First-principles data

| formula | case | functional | remark | co-adsorption energy of both molecules before reaction (negative if bound) [eV] | reaction energy (from the separated reactants to the separated products) [eV] | reaction energy (from the separated reactants to the separated products, at the best site found) [eV] | reaction energy (from the separated reactants to the adsorbed products, before desorption) [eV] |
|---|---|---|---|---|---|---|---|
| α-cristobalite SiO2(101) with 4.9 single silanols per nm² | etch step (*O)3Si(SH) + HF(g) + H2O(g) → (*O)2SiF(SH) + *OH + H2O(g) (HF breaking the Si-O back bond, with H2O as the proton's relay), 1.63 nm² cell | rev-vdW-DF2//r²SCAN+rVV10 | not checked against measurements | -1.32 | 0.57 | -0.38 | 0.07 |